the RPA on a second structure type (on r2SCAN's orbitals) run on RhPdP [P4/nmm] finished: relative energy of the half-Heusler form by the RPA = 86 meV per atom